DFT results

We ran optB88-vdW on K2BaPtO4 [I-4m2, No. 119] (remark: doubtful: a missing or small moment may come from starting with too little spin, or none) and found that its calculated E_gap is 0.00 eV. We ran MS1 on Ir6SnGe [I-42m, No. 121] and found that its calculated E_gap is 0.00 eV.